Computed values

Calculations on intermetallic Sr5Al9 (R-3m, No. 166) with r2SCAN meta-GGA yield a modulus of rigidity of 35 GPa and a Young's modulus of 84 GPa.

With r2SCAN meta-GGA, we obtain for zinc hafnium nitride (ZnHf6N4) (Cmcm, No. 63) a modulus of rigidity of 124 GPa and a Young's modulus of 311 GPa.

Calculations on Sc17CrIr6O36 (P1) with r2SCAN meta-GGA yield a modulus of rigidity of 65 GPa and a Young's modulus of 176 GPa.

Calculations on indium telluride (InTe5) (Cm, No. 8) with r2SCAN+rVV10 yield a modulus of rigidity of 5 GPa and a Young's modulus of 15 GPa.

With r2SCAN meta-GGA, we obtain for CsGd2Ag3Te5 (Cmcm) a modulus of rigidity of 18 GPa and a Young's modulus of 47 GPa.

Calculations on intermetallic La2Ni3Zn (R-3m, No. 166) with r2SCAN meta-GGA yield a modulus of rigidity of 18 GPa and a Young's modulus of 51 GPa.

Calculations on K2TeSe2 (Cmc21, No. 36) with r2SCAN+rVV10 yield a modulus of rigidity of 13 GPa and a Young's modulus of 32 GPa.

With r2SCAN+rVV10, we obtain for lead bismuth sulfide (Pb5Bi2S8) (P-3m1, No. 164) a modulus of rigidity of 26 GPa and a Young's modulus of 66 GPa.